Calculated properties

* thermal ALD of Ru on Ru(0001) from RuF5, then CH3CH2OH, doses: 10 Pa for 2 s then 100 Pa for 10 s, with 5 s purges: a mean-field microkinetic model on rev-vdW-DF2 (worse than guessing on published processes) (remark: this model missed its lab check; no growth of Ru; that may be false, as this functional puts deposition too far uphill; a gap in growth may be false, as a full layer can jam in the model) net Ru atom uptake per ALD cycle at 300 °C 0.00 atoms/nm², net Ru atom uptake per ALD cycle at 400 °C 0.00 atoms/nm²